Calculated properties

## bare Cu(111) vs. a-HfO₂ (6.7 OH/nm²), initial uptake of HfI4 after the inhibitor 3-hexyne (100 Pa; a full layer wherever it stays), at 10 Pa precursor
transition-state theory on rev-vdW-DF2//r2SCAN+rVV10 (no better than guessing on published processes) results
remark: this method missed its lab check on sticking probabilities; first steps on ideal surfaces, not a film's selectivity; one patch of a glass that a learned potential made; the limits are for a further step that takes 1 s or no time; this approach missed its lab check on selectivity; uptake on Cu(111) is rough; uptake on HfO2 may be too high
minimum log10 ratio of the uptake rate on Cu(111) to that on HfO₂ at 250 °C: -9.7
upper bound on log10 of the uptake-rate ratio, Cu(111) to HfO₂, at 250 °C: 0.0